With r²SCAN, we obtain for Mg3Zn2O5 [Immm] (remark: doubtful: it includes the strain energy of another functional's geometry) an E_f of -2.45 eV/atom.
Calculations on YMn6Sn2Ge4 [P-6m2] with GGA-PBE yield an E_f of -0.20 eV/atom.
With PET-OMat-S (machine-learned potential), we obtain for Ta3Ge2Si4 [C2] an E_f of -0.37 eV/atom.
With r²SCAN, we obtain for Li2GeO3 [Cmc21] an E_f of -2.13 eV/atom.
With DFT-LDA, we obtain for GeSi2C2Sn [P3m1] (remark: doubtful: it includes the strain energy of another functional's geometry) an E_f of 0.48 eV/atom.
Calculations on Ag2HgSiTe4 [I-42m] with r²SCAN yield an E_f of -0.14 eV/atom.
With r²SCAN, we obtain for LiInO2 [I41/amd] an E_f of -1.99 eV/atom.
With rev-vdW-DF2, we obtain for PbGeO2 [Pc] an E_f of -1.34 eV/atom.
Calculations on HfZrW2N4O4 [P1] with GGA-PBEsol yield an E_f of -1.85 eV/atom.
In the lab, Sc2O3 (Ia-3) shows a formation enthalpy of -455.4 kcal/mol (298 K). Calculations on Sc2O3 [R-3c] with MACE-MPA-0 (machine-learned potential) yield an E_f of -3.67 eV/atom.
With PET-OMAD-S (machine-learned potential), we obtain for B4AlSbAs4 [Cm] an E_f of 0.08 eV/atom.
When PdSi (Pnma) is measured, the formation enthalpy is -54 kJ/mol. With PET-OMAD-S (machine-learned potential), we obtain for PdSi [Pmmn] an E_f of -0.58 eV/atom.
In the lab, Mg3P2 (cubic, Ia-3) shows a formation enthalpy of -466 kJ/mol. With GGA-PBE, we obtain for Mg3P2 [P-3m1] (remark: doubtful: it includes the strain energy of another functional's geometry) an E_f of -0.67 eV/atom.
Calculations on MgZnIn4S8 [F-43m] with GGA-PBE yield an E_f of -0.72 eV/atom.
With optB88-vdW, we obtain for Ti6CN5 [C2/m] (remark: doubtful: it includes the strain energy of another functional's geometry) an E_f of -2.02 eV/atom.
Calculations on Pt2SSe2Te [Pm] with PBE+D3(BJ) yield an E_f of -0.38 eV/atom.